DFT results

[HSE12s] FePt2 [I4/mmm], (001) slab, 5.7 Å film: theoretical electronic band gap = 0.0 eV
[HSE06] Ga6N3PAs2 [P31m]: theoretical electronic band gap = 0.0 eV
[HSE06] InGa2P3 [C2], (100) slab, 5.9 Å film: theoretical electronic band gap = 1.2 eV
[HSE12] RbCrI3 [C2/m], (100) slab, 6.8 Å film (remark: doubtful: the cell's symmetry or starting geometry may have kept it from a lower structure): theoretical electronic band gap = 2.0 eV
[r²SCAN] Cs2RuF2IBr3 [Fmm2]: theoretical electronic band gap = 0.8 eV
[GW (G0W0@r²SCAN)] alpha-cristobalite silica: theoretical electronic band gap = 8.7 eV [measured: SiO2 (amorphous, fused silica): band gap = 9.0 eV (298 K)]
[HSE12] LaAlTaNbO8 [P2]: theoretical electronic band gap = 5.6 eV
[HSE06] LaPtAs [P-6m2]: theoretical electronic band gap = 0.0 eV
[HSE06] TiRu5Al4 [P4/mmm], (110) slab, 8.5 Å film: theoretical electronic band gap = 0.0 eV
[HSE06] Sc2TiZn3 [P4/mmm], (110) slab, 4.6 Å film: theoretical electronic band gap = 0.0 eV
[HSEsol] ScZr3Ru4 [R-3m], (10-10) surface, 6.6 Å film: theoretical electronic band gap = 0.0 eV
[HISS+SOC] LaAlSi2 [P-3m1], (11-20) slab, 8.3 Å film: theoretical electronic band gap = 0.0 eV
[HSE06] Hf3NbCN2 [Imm2], (010) slab, 6.8 Å film: theoretical electronic band gap = 0.0 eV
[HSE06] ScPtSn [P6_3mc]: theoretical electronic band gap = 0.0 eV
[HSE12s] AuAlS2 [C2/c], (001) surface, 8.8 Å film: theoretical electronic band gap = 2.9 eV
[r²SCAN] ZrFeRhGa [F-43m], (110) slab, 6.5 Å film: theoretical electronic band gap = 0.0 eV